Simulation summary

With GGA-PBEsol, we obtain for Sn$_3$Rh$_2$IrSc$_3$ (No. 189) (remark: without LO-TO splitting) a top zone-centre optical mode of 240 1/cm.

With r²SCAN+D3(BJ)-ATM, we obtain for arsenic on the oxygen site (AsO) (3-fold site) in WBa$_3$O$_6$ (No. 12) (1 of 24 replaced) a M$_{tot}$ per cell of 1 μB and a maximum spin magnetic moment on a single atom of 0.509 μB.